Relaxed structures from a DFT study of these cases:
- a 2-atom Al cluster on bare RuO2(110)
- a single Al adatom on bare RuO2(110)
- a 3-atom Al cluster on bare RuO2(110)
- a 4-atom Al cluster on bare RuO2(110)
- a 5-atom Al cluster on bare RuO2(110)
- a 6-atom Al cluster on bare RuO2(110)

They can include metastable forms and reference structures, such as a clean host or a free molecule. Learned potentials proposed many of the starting structures, and made any amorphous part.

A slab (Al3O72Ru36, net moment 9.5 μB), relaxed in r2SCAN+rVV10 with the first 36 atoms held:
111
Lattice="11.253 0 0 -4.1649 10.4539 0 0 0 27.3" pbc="T T F"
O 0 0 2
O 8.684 1.742 2
O 6.114 3.484 2
O 3.544 5.227 2
O 0.975 6.969 2
O -1.595 8.711 2
O 2.367 0.725 3.229
Ru 4.342 0.871 3.229
Ru 9.968 0.871 3.229
O 6.316 1.017 3.229
O -0.202 2.467 3.229
Ru 1.772 2.613 3.229
Ru 7.399 2.613 3.229
O 3.747 2.759 3.229
O 8.481 4.21 3.229
Ru -0.797 4.356 3.229
Ru 4.829 4.356 3.229
O 1.177 4.502 3.229
O 5.912 5.952 3.229
Ru 2.259 6.098 3.229
Ru 7.886 6.098 3.229
O -1.393 6.244 3.229
O 3.342 7.694 3.229
Ru -0.31 7.84 3.229
Ru 5.316 7.84 3.229
O 7.291 7.986 3.229
O 0.772 9.437 3.229
Ru -2.88 9.582 3.229
Ru 2.747 9.582 3.229
O 4.721 9.728 3.229
O 0 0 4.457
O 8.684 1.742 4.457
O 6.114 3.484 4.457
O 3.544 5.227 4.457
O 0.975 6.969 4.457
O -1.595 8.711 4.457
O 4.32 0.85 5.106
O 1.758 2.596 5.112
O -0.791 4.346 5.111
O 7.89 6.093 5.103
O 5.304 7.83 5.103
O 2.731 9.565 5.104
Ru 3.044 1.729 6.337
O 4.13 3.319 6.34
Ru -2.075 5.221 6.341
Ru 6.605 6.961 6.322
Ru 4.019 8.696 6.329
Ru 1.448 10.442 6.336
O 1.956 0.136 6.426
O 6.698 1.579 6.352
Ru 8.674 1.727 6.396
O -0.609 1.883 6.413
Ru 0.481 3.484 6.355
Ru 6.106 3.471 6.381
O 8.084 3.62 6.387
O 1.572 5.069 6.383
Ru 3.546 5.202 6.406
O 5.524 5.358 6.381
O -1.001 6.817 6.367
Ru 0.966 6.955 6.41
O 2.946 7.093 6.407
O 7.673 8.562 6.387
Ru -1.607 8.7 6.424
O 0.368 8.844 6.401
O 5.102 10.292 6.362
Ru 7.069 10.445 6.432
O 7.911 6.115 7.528
O 4.333 0.853 7.588
O 1.78 2.612 7.599
O -0.778 4.381 7.576
O 5.302 7.838 7.558
O 2.728 9.576 7.578
O 8.631 1.644 8.312
O 6.021 3.384 8.281
O 0.957 6.925 8.339
O 3.554 5.108 8.361
O -1.629 8.66 8.364
O 7.012 10.417 8.419
Ru 4.277 0.807 9.446
O 8.375 4.13 9.382
Ru 7.715 6.056 9.438
Ru 5.24 7.84 9.425
Ru 2.697 9.542 9.438
Ru 1.782 2.489 9.457
Ru 7.285 2.47 9.474
Ru -0.864 4.22 9.505
O 5.814 5.955 9.533
O 3.301 7.688 9.545
O -0.193 2.411 9.569
Ru 2.344 6.073 9.561
O -1.457 6.184 9.62
Ru -0.311 7.82 9.562
O 7.168 7.945 9.588
O 0.733 9.389 9.62
O 2.326 0.629 9.657
O 6.229 0.922 9.655
Ru 9.926 0.873 9.68
Ru 4.847 4.297 9.674
Ru -2.975 9.503 9.676
O 4.631 9.722 9.706
O 3.752 2.66 9.753
O 1.223 4.399 9.865
O 3.61 5.226 10.76
O 7.024 10.417 10.782
O 6.341 3.592 10.93
O 0.948 6.826 10.923
O 8.659 2.191 10.967
O -1.759 8.399 10.989
Al 8.108 3.95 11.212
Al 0.425 5.211 11.314
Al -2.135 6.696 11.279

A slab (Al3O72Ru36, net moment 6 μB), relaxed in RPBE with the first 36 atoms held:
111
Lattice="11.253 0 0 -4.1649 10.4539 0 0 0 27.3" pbc="T T F"
O 0 0 2
O 8.684 1.742 2
O 6.114 3.484 2
O 3.544 5.227 2
O 0.975 6.969 2
O -1.595 8.711 2
O 2.367 0.725 3.229
Ru 4.342 0.871 3.229
Ru 9.968 0.871 3.229
O 6.316 1.017 3.229
O -0.202 2.467 3.229
Ru 1.772 2.613 3.229
Ru 7.399 2.613 3.229
O 3.747 2.759 3.229
O 8.481 4.21 3.229
Ru -0.797 4.356 3.229
Ru 4.829 4.356 3.229
O 1.177 4.502 3.229
O 5.912 5.952 3.229
Ru 2.259 6.098 3.229
Ru 7.886 6.098 3.229
O -1.393 6.244 3.229
O 3.342 7.694 3.229
Ru -0.31 7.84 3.229
Ru 5.316 7.84 3.229
O 7.291 7.986 3.229
O 0.772 9.437 3.229
Ru -2.88 9.582 3.229
Ru 2.747 9.582 3.229
O 4.721 9.728 3.229
O 0 0 4.457
O 8.684 1.742 4.457
O 6.114 3.484 4.457
O 3.544 5.227 4.457
O 0.975 6.969 4.457
O -1.595 8.711 4.457
O 7.888 6.089 5.142
O 5.298 7.827 5.143
O 2.726 9.564 5.147
O 4.321 0.849 5.151
O 1.762 2.594 5.155
O -0.792 4.343 5.153
O 6.705 1.582 6.404
Ru 3.047 1.73 6.407
Ru 8.677 1.725 6.444
O 4.136 3.323 6.398
Ru 0.486 3.477 6.417
Ru 6.11 3.466 6.436
O 8.085 3.613 6.449
O 1.573 5.074 6.434
Ru -2.075 5.222 6.403
O 5.518 5.349 6.447
O -1.001 6.822 6.425
Ru 6.601 6.958 6.381
O 7.674 8.561 6.437
Ru 4.015 8.698 6.388
O 5.104 10.296 6.411
Ru 1.447 10.443 6.403
O 1.952 0.131 6.489
O -0.609 1.875 6.473
Ru 3.544 5.202 6.463
Ru 0.965 6.954 6.471
O 2.937 7.089 6.47
Ru -1.61 8.7 6.483
O 0.362 8.838 6.473
Ru 7.068 10.443 6.487
O 7.901 6.109 7.622
O 5.304 7.843 7.636
O 4.343 0.863 7.678
O 1.791 2.621 7.698
O -0.764 4.396 7.66
O 2.729 9.584 7.667
O 8.635 1.636 8.407
O 6.033 3.358 8.38
O 0.944 6.897 8.449
O 3.529 5.097 8.453
O -1.65 8.637 8.461
O 7 10.396 8.511
O 8.382 4.118 9.507
Ru 5.23 7.825 9.538
Ru 4.28 0.79 9.585
Ru 1.775 2.486 9.6
Ru 7.304 2.463 9.626
Ru -0.87 4.2 9.621
O 5.82 5.946 9.631
Ru 7.737 6.046 9.581
O 3.292 7.668 9.618
Ru 2.685 9.524 9.576
O 2.331 0.624 9.73
O -0.186 2.401 9.681
Ru 2.319 6.056 9.702
Ru -0.33 7.816 9.709
O 0.73 9.38 9.678
O 6.234 0.906 9.807
Ru 9.914 0.863 9.8
Ru 4.842 4.286 9.773
O -1.455 6.17 9.785
O 7.171 7.926 9.75
Ru -2.975 9.498 9.809
O 3.742 2.652 9.894
O 4.624 9.695 9.86
O 1.182 4.392 10.128
O 3.595 5.218 10.87
O 7.034 10.441 10.908
O 6.305 3.58 11.097
O 0.997 6.884 11.11
O 8.648 2.227 11.205
O -1.766 8.415 11.189
Al 8.065 3.986 11.407
Al 0.323 5.305 11.537
Al -2.108 6.681 11.532

A slab (Al3O72Ru36, net moment 8.3 μB), relaxed in r2SCAN+rVV10 with the first 36 atoms held:
111
Lattice="11.253 0 0 -4.1649 10.4539 0 0 0 27.3" pbc="T T F"
O 0 0 2
O 8.684 1.742 2
O 6.114 3.484 2
O 3.544 5.227 2
O 0.975 6.969 2
O -1.595 8.711 2
O 2.367 0.725 3.229
Ru 4.342 0.871 3.229
Ru 9.968 0.871 3.229
O 6.316 1.017 3.229
O -0.202 2.467 3.229
Ru 1.772 2.613 3.229
Ru 7.399 2.613 3.229
O 3.747 2.759 3.229
O 8.481 4.21 3.229
Ru -0.797 4.356 3.229
Ru 4.829 4.356 3.229
O 1.177 4.502 3.229
O 5.912 5.952 3.229
Ru 2.259 6.098 3.229
Ru 7.886 6.098 3.229
O -1.393 6.244 3.229
O 3.342 7.694 3.229
Ru -0.31 7.84 3.229
Ru 5.316 7.84 3.229
O 7.291 7.986 3.229
O 0.772 9.437 3.229
Ru -2.88 9.582 3.229
Ru 2.747 9.582 3.229
O 4.721 9.728 3.229
O 0 0 4.457
O 8.684 1.742 4.457
O 6.114 3.484 4.457
O 3.544 5.227 4.457
O 0.975 6.969 4.457
O -1.595 8.711 4.457
O 4.35 0.88 5.102
O 1.771 2.614 5.102
O -0.808 4.364 5.108
O 7.88 6.098 5.113
O 5.33 7.84 5.11
O 2.763 9.591 5.104
Ru 5.634 0.001 6.328
Ru 3.062 1.751 6.328
Ru 0.481 3.488 6.324
O 2.956 7.124 6.349
Ru 4.046 8.713 6.33
O 1.983 0.15 6.368
O 6.713 1.6 6.392
Ru 8.689 1.744 6.419
O -0.59 1.889 6.39
O 4.136 3.35 6.403
Ru 6.115 3.49 6.43
O 8.086 3.633 6.393
O 1.567 5.082 6.361
Ru 3.536 5.24 6.41
Ru 9.146 5.238 6.355
O 5.513 5.377 6.401
O -1 6.824 6.383
Ru 0.983 6.966 6.378
Ru 6.614 6.956 6.367
O 7.691 8.562 6.394
Ru -1.59 8.712 6.396
O 0.387 8.858 6.365
O 5.127 10.308 6.399
Ru -4.152 10.452 6.423
O 4.349 0.875 7.558
O 1.773 2.615 7.565
O -0.792 4.376 7.563
O 7.868 6.107 7.628
O 5.32 7.824 7.593
O 2.76 9.589 7.565
O 1.032 6.98 8.282
O -1.57 8.727 8.315
O 8.716 1.748 8.355
O 6.12 3.514 8.356
O 3.487 5.294 8.372
O -4.133 10.452 8.37
Ru 4.365 0.89 9.418
Ru 1.779 2.604 9.423
Ru -0.76 4.324 9.412
Ru -0.182 7.953 9.445
Ru 2.796 9.617 9.421
O 3.724 2.732 9.535
Ru 5.328 7.881 9.453
O 0.848 9.508 9.518
O 2.406 0.723 9.62
O 6.333 1.043 9.592
O -0.174 2.485 9.617
Ru 7.449 2.607 9.607
O 8.547 4.21 9.648
Ru 4.717 4.317 9.555
O 1.181 4.482 9.624
Ru 7.979 6.122 9.64
Ru -2.874 9.586 9.632
O 4.753 9.721 9.61
Ru 10 0.875 9.711
Ru 2.227 6.129 9.705
O 3.339 7.748 9.687
O 7.3 7.988 9.653
O -1.288 6.258 9.786
O 5.88 5.973 9.873
O 0.006 0.024 10.818
O 8.726 1.71 10.808
O 3.47 5.207 10.784
O 6.107 3.519 10.922
O -1.487 8.599 10.898
O 0.83 6.981 11.02
Al 6.474 5.143 11.373
Al -0.908 7.008 11.511
Al 8.297 6.145 12.752

A slab (Al3O72Ru36, net moment 5.6 μB), relaxed in RPBE with the first 36 atoms held:
111
Lattice="11.253 0 0 -4.1649 10.4539 0 0 0 27.3" pbc="T T F"
O 0 0 2
O 8.684 1.742 2
O 6.114 3.484 2
O 3.544 5.227 2
O 0.975 6.969 2
O -1.595 8.711 2
O 2.367 0.725 3.229
Ru 4.342 0.871 3.229
Ru 9.968 0.871 3.229
O 6.316 1.017 3.229
O -0.202 2.467 3.229
Ru 1.772 2.613 3.229
Ru 7.399 2.613 3.229
O 3.747 2.759 3.229
O 8.481 4.21 3.229
Ru -0.797 4.356 3.229
Ru 4.829 4.356 3.229
O 1.177 4.502 3.229
O 5.912 5.952 3.229
Ru 2.259 6.098 3.229
Ru 7.886 6.098 3.229
O -1.393 6.244 3.229
O 3.342 7.694 3.229
Ru -0.31 7.84 3.229
Ru 5.316 7.84 3.229
O 7.291 7.986 3.229
O 0.772 9.437 3.229
Ru -2.88 9.582 3.229
Ru 2.747 9.582 3.229
O 4.721 9.728 3.229
O 0 0 4.457
O 8.684 1.742 4.457
O 6.114 3.484 4.457
O 3.544 5.227 4.457
O 0.975 6.969 4.457
O -1.595 8.711 4.457
O 4.349 0.88 5.146
O 1.774 2.611 5.143
O -0.81 4.356 5.148
O 2.766 9.591 5.148
O 7.874 6.099 5.156
O 5.333 7.844 5.159
Ru 5.638 0.001 6.389
O 1.982 0.139 6.434
Ru 3.06 1.749 6.391
Ru 0.479 3.481 6.381
O 1.573 5.078 6.411
Ru 9.141 5.244 6.42
O -0.996 6.827 6.428
Ru 0.989 6.959 6.408
Ru 6.623 6.958 6.444
O 2.958 7.118 6.4
Ru 4.05 8.711 6.399
O 0.391 8.85 6.414
O 6.712 1.611 6.464
Ru 8.684 1.746 6.481
O -0.597 1.878 6.451
O 4.14 3.357 6.469
Ru 6.11 3.496 6.49
O 8.076 3.631 6.457
Ru 3.538 5.24 6.474
O 5.511 5.374 6.463
O 7.705 8.566 6.461
Ru -1.579 8.709 6.459
O 5.13 10.313 6.463
Ru -4.153 10.449 6.479
O 4.346 0.866 7.641
O 1.773 2.615 7.649
O -0.806 4.363 7.635
O 7.883 6.103 7.713
O 5.319 7.815 7.698
O 2.755 9.583 7.655
O 1.017 6.965 8.338
O -1.557 8.719 8.428
O 8.702 1.757 8.456
O 6.103 3.545 8.473
O 3.487 5.299 8.478
O -4.138 10.436 8.462
Ru 4.356 0.884 9.542
Ru -0.786 4.326 9.516
Ru 1.766 2.599 9.557
O 3.716 2.729 9.647
Ru -0.144 7.891 9.607
Ru 5.307 7.869 9.603
Ru 2.782 9.621 9.556
O 2.401 0.729 9.732
O 6.311 1.045 9.684
O -0.187 2.479 9.704
Ru 4.71 4.332 9.721
O 1.142 4.47 9.724
O 0.838 9.507 9.659
Ru -2.862 9.558 9.75
O 4.739 9.714 9.712
Ru 9.988 0.87 9.804
Ru 7.423 2.618 9.763
O 8.522 4.225 9.807
Ru 2.157 6.152 9.828
O 3.318 7.754 9.836
O 7.275 7.969 9.826
Ru 7.95 6.128 9.882
O -1.297 6.238 9.874
O 5.859 5.986 10.175
O 0.037 0.019 10.899
O 8.691 1.706 10.919
O 3.404 5.182 10.862
O -1.46 8.602 11.028
O 6.063 3.486 11.15
O 0.778 6.97 11.259
Al 6.556 5.092 11.653
Al -1.028 6.954 11.688
Al 8.343 6.04 13.198

A slab (Al4O72Ru36, net moment 2.3 μB), relaxed in PBEsol with the first 36 atoms held:
112
Lattice="11.253 0 0 -4.1649 10.4539 0 0 0 27.3" pbc="T T F"
O 0 0 2
O 8.684 1.742 2
O 6.114 3.484 2
O 3.544 5.227 2
O 0.975 6.969 2
O -1.595 8.711 2
O 2.367 0.725 3.229
Ru 4.342 0.871 3.229
Ru 9.968 0.871 3.229
O 6.316 1.017 3.229
O -0.202 2.467 3.229
Ru 1.772 2.613 3.229
Ru 7.399 2.613 3.229
O 3.747 2.759 3.229
O 8.481 4.21 3.229
Ru -0.797 4.356 3.229
Ru 4.829 4.356 3.229
O 1.177 4.502 3.229
O 5.912 5.952 3.229
Ru 2.259 6.098 3.229
Ru 7.886 6.098 3.229
O -1.393 6.244 3.229
O 3.342 7.694 3.229
Ru -0.31 7.84 3.229
Ru 5.316 7.84 3.229
O 7.291 7.986 3.229
O 0.772 9.437 3.229
Ru -2.88 9.582 3.229
Ru 2.747 9.582 3.229
O 4.721 9.728 3.229
O 0 0 4.457
O 8.684 1.742 4.457
O 6.114 3.484 4.457
O 3.544 5.227 4.457
O 0.975 6.969 4.457
O -1.595 8.711 4.457
O 4.352 0.882 5.119
O 1.792 2.621 5.114
O -0.774 4.362 5.106
O 7.891 6.101 5.101
O 5.302 7.847 5.104
O 2.734 9.592 5.114
Ru 5.63 0.011 6.339
Ru 3.07 1.745 6.342
Ru 0.505 3.488 6.317
Ru -2.074 5.232 6.302
Ru 6.592 6.976 6.305
Ru 4.015 8.71 6.328
Ru -0.005 0.011 6.37
O 1.969 0.151 6.356
O 6.729 1.608 6.409
Ru 8.697 1.747 6.413
O -0.594 1.895 6.351
O 4.161 3.351 6.399
Ru 6.129 3.49 6.402
O 8.095 3.627 6.376
O 1.577 5.102 6.394
Ru 3.549 5.232 6.394
O 5.516 5.369 6.367
O -0.997 6.846 6.384
Ru 0.972 6.985 6.403
O 2.939 7.107 6.375
O 7.686 8.586 6.368
Ru -1.595 8.727 6.37
O 0.379 8.864 6.356
O 5.116 10.319 6.393
O -0.775 4.355 7.524
O 7.881 6.105 7.475
O 5.305 7.845 7.505
O 2.729 9.565 7.548
O 4.343 0.877 7.588
O 1.796 2.622 7.555
O 0.029 0.113 8.282
O 6.181 3.518 8.342
O 3.551 5.244 8.329
O -1.518 8.831 8.289
O 8.756 1.78 8.395
O 0.961 7.056 8.361
O 7.386 8.067 9.326
Ru 1.84 2.665 9.436
Ru -0.684 4.334 9.399
Ru 8.056 6.125 9.384
Ru 5.387 7.939 9.437
Ru 4.429 0.954 9.476
O 3.807 2.791 9.537
Ru 4.864 4.374 9.531
O 5.994 6.007 9.478
Ru 2.248 6.124 9.53
O -1.298 6.204 9.453
O 3.363 7.779 9.547
Ru -2.799 9.762 9.454
Ru 2.813 9.772 9.462
O 4.737 9.768 9.549
O 2.468 0.836 9.608
Ru 7.507 2.716 9.646
O 8.625 4.274 9.553
O 1.249 4.53 9.568
Ru -0.409 7.851 9.559
Ru 10.021 0.869 9.651
O 6.371 1.133 9.683
O -0.095 2.473 9.678
O 0.704 9.516 10.104
O 8.761 1.793 10.713
O 6.296 3.845 10.942
O 3.723 5.45 10.855
O 0.887 6.993 10.864
O -1.904 8.581 10.85
O 7.098 10.071 10.919
Al 6.536 5.603 11.227
Al 7.552 8.254 11.163
Al 3.965 7.174 11.324
Al 1.685 8.491 11.311

A slab (Al4O72Ru36, net moment 2.3 μB), relaxed in PBEsol with the first 36 atoms held:
112
Lattice="11.253 0 0 -4.1649 10.4539 0 0 0 27.3" pbc="T T F"
O 0 0 2
O 8.684 1.742 2
O 6.114 3.484 2
O 3.544 5.227 2
O 0.975 6.969 2
O -1.595 8.711 2
O 2.367 0.725 3.229
Ru 4.342 0.871 3.229
Ru 9.968 0.871 3.229
O 6.316 1.017 3.229
O -0.202 2.467 3.229
Ru 1.772 2.613 3.229
Ru 7.399 2.613 3.229
O 3.747 2.759 3.229
O 8.481 4.21 3.229
Ru -0.797 4.356 3.229
Ru 4.829 4.356 3.229
O 1.177 4.502 3.229
O 5.912 5.952 3.229
Ru 2.259 6.098 3.229
Ru 7.886 6.098 3.229
O -1.393 6.244 3.229
O 3.342 7.694 3.229
Ru -0.31 7.84 3.229
Ru 5.316 7.84 3.229
O 7.291 7.986 3.229
O 0.772 9.437 3.229
Ru -2.88 9.582 3.229
Ru 2.747 9.582 3.229
O 4.721 9.728 3.229
O 0 0 4.457
O 8.684 1.742 4.457
O 6.114 3.484 4.457
O 3.544 5.227 4.457
O 0.975 6.969 4.457
O -1.595 8.711 4.457
O 4.337 0.868 5.117
O 1.78 2.611 5.112
O -0.797 4.349 5.108
O 7.869 6.079 5.109
O 5.302 7.823 5.111
O 2.73 9.566 5.113
Ru 3.06 1.752 6.347
Ru 0.494 3.482 6.326
Ru 9.172 5.216 6.318
Ru 6.588 6.954 6.317
O 7.681 8.552 6.337
Ru 4.021 8.7 6.327
O 5.119 10.298 6.347
Ru 1.446 10.445 6.326
O 1.968 0.138 6.392
O 6.708 1.586 6.353
Ru 8.686 1.726 6.372
O -0.596 1.867 6.375
O 4.149 3.344 6.376
Ru 6.119 3.464 6.403
O 8.09 3.605 6.38
O 1.572 5.087 6.361
Ru 3.538 5.219 6.394
O 5.511 5.345 6.395
O -1.007 6.825 6.363
Ru 0.958 6.962 6.396
O 2.927 7.098 6.389
Ru -1.612 8.705 6.409
O 0.354 8.845 6.408
Ru -4.158 10.438 6.364
O 1.788 2.663 7.544
O -0.776 4.354 7.515
O 7.867 6.085 7.532
O 5.293 7.815 7.547
O 2.736 9.551 7.544
O 4.329 0.875 7.552
O 8.614 1.647 8.288
O 3.515 5.188 8.332
O 0.896 6.909 8.327
O 7.085 10.328 8.267
O 6.113 3.377 8.354
O -1.676 8.666 8.372
O -0.253 2.337 9.305
Ru 9.891 0.672 9.424
Ru -0.955 4.275 9.449
Ru 7.789 6.073 9.403
Ru 5.271 7.758 9.43
Ru 2.686 9.48 9.421
Ru 4.402 0.651 9.49
Ru 1.775 2.465 9.493
O 8.383 4.188 9.53
Ru 4.829 4.309 9.526
Ru 2.212 6.072 9.534
O 3.313 7.625 9.53
O 2.413 0.669 9.614
Ru 7.429 2.535 9.577
O 3.78 2.62 9.606
O 1.103 4.412 9.619
O 5.85 5.892 9.556
O -1.532 6.148 9.58
Ru -0.426 7.724 9.616
Ru -2.926 9.576 9.643
O 4.635 9.59 9.565
O 6.388 0.902 9.668
O 7.198 7.95 9.659
O 0.742 9.266 9.666
O -1.665 8.654 10.688
O 8.985 1.807 10.806
O 3.433 5.066 10.797
O -0.02 0.3 10.879
O 6.069 3.308 10.856
O 0.769 6.715 10.906
Al -0.438 2.152 11.13
Al 4.7 2.292 11.355
Al 0.41 5.02 11.35
Al 2.613 3.745 11.698

A slab (Al4O72Ru36, net moment 2.1 μB), relaxed in PBEsol with the first 36 atoms held:
112
Lattice="11.253 0 0 -4.1649 10.4539 0 0 0 27.3" pbc="T T F"
O 0 0 2
O 8.684 1.742 2
O 6.114 3.484 2
O 3.544 5.227 2
O 0.975 6.969 2
O -1.595 8.711 2
O 2.367 0.725 3.229
Ru 4.342 0.871 3.229
Ru 9.968 0.871 3.229
O 6.316 1.017 3.229
O -0.202 2.467 3.229
Ru 1.772 2.613 3.229
Ru 7.399 2.613 3.229
O 3.747 2.759 3.229
O 8.481 4.21 3.229
Ru -0.797 4.356 3.229
Ru 4.829 4.356 3.229
O 1.177 4.502 3.229
O 5.912 5.952 3.229
Ru 2.259 6.098 3.229
Ru 7.886 6.098 3.229
O -1.393 6.244 3.229
O 3.342 7.694 3.229
Ru -0.31 7.84 3.229
Ru 5.316 7.84 3.229
O 7.291 7.986 3.229
O 0.772 9.437 3.229
Ru -2.88 9.582 3.229
Ru 2.747 9.582 3.229
O 4.721 9.728 3.229
O 0 0 4.457
O 8.684 1.742 4.457
O 6.114 3.484 4.457
O 3.544 5.227 4.457
O 0.975 6.969 4.457
O -1.595 8.711 4.457
O 4.351 0.875 5.109
O 1.777 2.626 5.109
O -0.799 4.372 5.112
O 7.879 6.107 5.121
O 5.321 7.836 5.127
O 2.761 9.578 5.119
O 1.975 0.143 6.345
Ru 3.063 1.748 6.316
O -0.603 1.892 6.343
Ru 0.485 3.496 6.316
Ru 9.163 5.239 6.33
Ru 1.473 10.45 6.319
Ru 0.001 0.007 6.352
O 6.718 1.602 6.37
Ru 8.682 1.748 6.374
O 4.151 3.352 6.392
Ru 6.121 3.483 6.399
O 8.084 3.63 6.365
O 1.576 5.098 6.39
Ru 3.547 5.233 6.401
O 5.515 5.363 6.397
O -0.998 6.839 6.382
Ru 0.973 6.976 6.405
Ru 6.591 6.975 6.366
O 2.946 7.107 6.397
O 7.685 8.581 6.379
Ru -1.594 8.716 6.375
Ru 4.052 8.7 6.357
O 0.377 8.854 6.369
O 5.124 10.317 6.377
O 4.34 0.873 7.53
O 1.765 2.609 7.525
O -0.801 4.362 7.539
O 7.876 6.094 7.577
O 5.335 7.822 7.603
O 2.756 9.584 7.55
O 0.021 0.066 8.252
O 8.677 1.776 8.295
O 3.554 5.244 8.333
O -1.593 8.719 8.299
O 6.162 3.455 8.359
O 0.944 7.006 8.365
Ru 4.331 0.867 9.406
Ru 10.011 0.966 9.426
Ru 1.768 2.645 9.402
Ru -0.795 4.379 9.412
Ru 2.658 9.595 9.423
Ru -2.848 9.664 9.422
O 2.374 0.784 9.502
O -0.173 2.527 9.523
O 3.71 2.716 9.495
Ru 4.801 4.25 9.548
O 1.172 4.503 9.549
Ru 7.898 6.063 9.46
O 6.283 1.004 9.584
Ru 7.414 2.581 9.636
O 8.513 4.199 9.617
Ru 2.232 6.124 9.597
O -1.431 6.229 9.55
Ru -0.364 7.835 9.625
O 3.312 7.752 9.61
Ru 5.262 7.897 9.615
O 0.717 9.449 9.602
O 7.293 7.993 9.699
O 4.673 9.784 9.663
O 5.906 5.936 9.841
O 6.091 3.432 10.69
O 0.923 6.952 10.676
O 8.716 1.538 10.945
O 3.531 5.201 10.907
O -1.775 8.695 10.912
O 6.975 10.327 10.959
Al 4.897 6.17 11.417
Al 7.761 8.62 11.51
Al 5.128 10.342 11.481
Al 5.578 8.146 12.725

A slab (Al4O72Ru36, net moment 2.7 μB), relaxed in PBEsol with the first 36 atoms held:
112
Lattice="11.253 0 0 -4.1649 10.4539 0 0 0 27.3" pbc="T T F"
O 0 0 2
O 8.684 1.742 2
O 6.114 3.484 2
O 3.544 5.227 2
O 0.975 6.969 2
O -1.595 8.711 2
O 2.367 0.725 3.229
Ru 4.342 0.871 3.229
Ru 9.968 0.871 3.229
O 6.316 1.017 3.229
O -0.202 2.467 3.229
Ru 1.772 2.613 3.229
Ru 7.399 2.613 3.229
O 3.747 2.759 3.229
O 8.481 4.21 3.229
Ru -0.797 4.356 3.229
Ru 4.829 4.356 3.229
O 1.177 4.502 3.229
O 5.912 5.952 3.229
Ru 2.259 6.098 3.229
Ru 7.886 6.098 3.229
O -1.393 6.244 3.229
O 3.342 7.694 3.229
Ru -0.31 7.84 3.229
Ru 5.316 7.84 3.229
O 7.291 7.986 3.229
O 0.772 9.437 3.229
Ru -2.88 9.582 3.229
Ru 2.747 9.582 3.229
O 4.721 9.728 3.229
O 0 0 4.457
O 8.684 1.742 4.457
O 6.114 3.484 4.457
O 3.544 5.227 4.457
O 0.975 6.969 4.457
O -1.595 8.711 4.457
O 4.353 0.896 5.113
O 1.778 2.638 5.119
O -0.781 4.379 5.123
O 7.907 6.112 5.119
O 5.335 7.86 5.113
O 2.761 9.603 5.11
Ru 0.008 0.032 6.337
Ru 5.633 0.014 6.322
O 1.986 0.159 6.346
Ru 3.064 1.765 6.334
O -0.586 1.905 6.343
Ru 0.497 3.508 6.348
Ru 6.141 3.504 6.337
O 8.101 3.644 6.342
Ru -2.064 5.244 6.348
O 5.527 5.388 6.346
Ru 6.62 6.984 6.334
Ru 4.042 8.722 6.322
O 6.734 1.622 6.383
Ru 8.7 1.766 6.38
O 4.158 3.374 6.396
O 1.586 5.112 6.421
Ru 3.56 5.257 6.409
O -0.977 6.85 6.42
Ru 0.99 6.992 6.417
O 2.951 7.133 6.361
O 7.71 8.596 6.396
Ru -1.573 8.737 6.409
O 0.395 8.866 6.359
O 5.129 10.34 6.384
O 4.33 0.865 7.538
O 5.315 7.826 7.538
O 2.753 9.592 7.534
O 1.762 2.602 7.57
O -0.802 4.349 7.594
O 7.879 6.084 7.57
O 0.091 0.068 8.25
O 6.144 3.594 8.249
O 8.802 1.917 8.331
O 3.55 5.394 8.339
O -1.442 8.779 8.339
O 1.035 7.058 8.41
Ru 10.001 0.837 9.427
Ru 4.4 0.94 9.424
O 6.341 1.073 9.424
Ru 7.355 2.631 9.427
Ru 1.819 2.757 9.442
O 3.751 2.781 9.425
Ru 4.867 4.273 9.407
Ru 8.003 6.195 9.442
Ru 5.36 7.919 9.424
O 7.31 7.998 9.425
Ru -2.97 9.588 9.406
Ru 2.802 9.664 9.425
O 4.764 9.771 9.425
Ru -0.689 4.516 9.463
O 1.253 4.608 9.54
O -1.322 6.354 9.54
Ru 2.346 6.221 9.667
O 3.424 7.819 9.662
Ru -0.227 7.966 9.667
O 0.858 9.559 9.662
O 2.381 0.839 9.864
O 6.013 6.007 9.864
O -0.148 2.577 9.97
O 8.563 4.3 9.97
O 1.047 7.075 10.737
O 3.791 5.305 10.998
O -1.613 8.97 10.999
Al 1.803 0.069 11.438
Al 5.512 5.184 11.438
Al -0.572 1.858 11.624
Al 8.052 3.64 11.625
O 9.427 2.839 12.309
O 0.85 1.151 12.372
O 6.869 4.7 12.373
